First-principles data

- Al7InN8 [Cm, no. 8], substitutional chlorine on the nitrogen site (Cl_N), ordered alloy, 2a site coordinated by 4 Al at an average distance of 1.94 Å, Δμ_Cl = -1.95 eV and Δμ_N = -0.2 eV relative to the elemental phases: r²SCAN with HSE06 band edges (remark: a lower state may be missing; not converged with the cell's size; not checked against measurements) E_form at the VBM (q = +2) -1.11 eV, midgap formation energy 3.42 eV
- α-quartz silicon dioxide [P3221, no. 154], substitutional zinc on the silicon site (Zn_Si), dopant-favourable growth limit, (Δμ_Zn, Δμ_Si) = (-2.3, -6.86) eV with respect to the elements: r²SCAN with HSE06 band edges (remark: not converged with the cell's size; an unsure finite-size correction; not checked against measurements) E_form at the VBM (q = -2) 11.05 eV